Calculated properties

| compound | symmetry | case | measured | functional | remark | result |
|---|---|---|---|---|---|---|
| hexagonal Zr5Ga3C | P6_3/mcm | (10-11)-oriented surface | - | r²SCAN | - | surface energy σ 1.97 J/m^2 |
| ZnBeO2 | I-42d | - | - | G0W0@r²SCAN | - | calculated Eg,dir − Eg (G0W0, no excitonic effects) 0.00 eV |
| trigonal BaMg2Bi2 | P-3m1 | carriers: holes | - | HSE06 with spin-orbit coupling where it matters, averaged at 300 K, over all directions | - | average hole effective mass (HSE06) 0.23 m_0 |
| trigonal Mg4Nb2O9 | P-3c1 | Mg interstitial (Mg_i) | - | the study of a defect (r²SCAN, against HSE06's band edges) | - | defect formation energy at mid-gap under the most favorable growth conditions -0.73 eV; energy to form the interstitial from its elemental reservoir at a mid-gap Fermi level -2.71 eV |
| Ca3Zr4V(AsO4)8 | Fmm2 | - | - | B3LYP | - | density ρ 4.56 g/cm3; decomposition energy (negative if stable) 90 meV atom⁻¹ |
| Ba7Sr5Mo4N16 | P21 | P on Mo's site | - | r²SCAN, against HSE06's band edges | - | donor depth below Ec 2.28 eV; acceptor energy level EA measured from the top of the valence band 1.29 eV; depth of the defect's deepest level from the nearer band edge 1.29 eV |
| LuNiBC | P4/nmm | (112) surface, no spin | - | r²SCAN | - | work function 3.97 eV |
| monoclinic Co4Al13 | C2/m | - | Co4Al13 (orthorhombic, Pmn21): density 3.966 g/cm³ (single crystal, X-ray) | r²SCAN | - | density ρ 4.09 g/cm3; decomposition energy (negative if stable) 5 meV atom⁻¹; atomization energy per atom 4.20 eV per atom; electronic density of states at the Fermi level N(EF) 0.31 per eV per atom |
| monoclinic Sc2Ti3O9 | C2/m | (001)-oriented surface | - | r²SCAN+rVV10 | a learned potential puts a cut that couldn't be used 0.42 J/m² lower; the crystal distorts in a learned potential | electron affinity (semilocal DFT) 5.55 eV; depth of the valence band maximum below the vacuum level in semilocal DFT 7.41 eV |
| Mn3Co4Si | I4/mmm | (100) surface, slab: large | - | RPBE | - | N adsorption energy (RPBE) -1.26 eV; O adsorption energy (RPBE) -0.94 eV; RPBE adsorption energy difference E_ads(N) − E_ads(O) -0.318 eV |
| NaRh4As12 | Im-3 | - | - | GGA-PBEsol | - | incompressibility 127 GPa |
| monoclinic PbTi2O6 | C2/m | - | - | G0W0@r²SCAN | - | bandgap calculated with G0W0 2.28 eV |
| tetragonal Hg2SnSiP4 | I-4 | Mg in an interstitial position (Mg_i) | - | r²SCAN | with one Hg atom pushed out of its site, may include the filling of a band, with the framework broken | binding energy of an extra magnesium atom to the host lattice -1.19 eV |
| Ni3B | Pnma | (120) surface, no spin | - | r²SCAN+rVV10 | - | work function 4.87 eV |
| triclinic Hg15Cd16WO16Se16 | P1 | - | - | r²SCAN | - | enthalpy of formation -0.62 eV per atom |
| cubic ordered CaSe0.25S0.75 | Pm-3m | - | - | HSE | - | calculated band gap Eg 3.29 eV |
| BaCuSn2 | Cmcm | (110) surface | - | r²SCAN | - | r2SCAN energy change on adsorption of H2 without dissociation -0.10 eV |
| rhombohedral Th2Co17 | R-3m | - | saturation moment per atom 1.27 μB (Th2Zn17 type, 0 K) | r²SCAN | - | maximum local moment m_max 1.91 Bohr magnetons; magnetisation μ0M 1.27 T; abs(P(EF)) 69 %; ferromagnetic stabilization energy relative to the lowest competing magnetic order 95 meV per magnetic atom |
| hexagonal LaMg3Ag2 | P6/mmm | - | - | r²SCAN+rVV10 | - | net magnetic moment μ 0.00 μB/atom |
| orthorhombic CaSnN2 | Pna2_1 | - | - | r²SCAN+rVV10 | - | enthalpy of formation -0.64 eV per atom |
| Hf3N | R-3c | (11-23) surface | - | the study of adsorption in HSE06 (starting from r²SCAN's structures) | - | DFT-HSE06 adsorption energy of atomic hydrogen -1.50 eV |
| rhombohedral Sb2Se3 | R-3m | - | Sb2Se3 (orthorhombic, Pnma): formation enthalpy -127.6 kJ/mol (298 K) | rev-vdW-DF2 | - | enthalpy of formation -0.26 eV per atom |
| cubic Cs2RbYF6 | Fm-3m | (110)-oriented surface | - | r²SCAN | - | ionization potential (IP) 7.51 eV |
| orthorhombic YZr4N6 | Cmcm | (001)-oriented surface | - | RPA, on RPBE's structures | - | adsorption energy of CO in the random phase approximation -1.43 eV |